Calculated properties

Task: estimate the r²SCAN+rVV10 result for HfTa2Te6 (C2/m).
Answer: net spin moment μ_S from a spin-orbit calculation 0.38 μB per formula unit

Task: estimate the r²SCAN+rVV10 result for IrBa6O2 (C2/c, #15).
Answer: net spin moment μ_S from a spin-orbit calculation 0.63 μB per formula unit

Q: What does r²SCAN+rVV10 give for AlPtSrBa (R3m, #160)?
A: The net spin moment μ_S from a spin-orbit calculation is 0.68 μB per formula unit.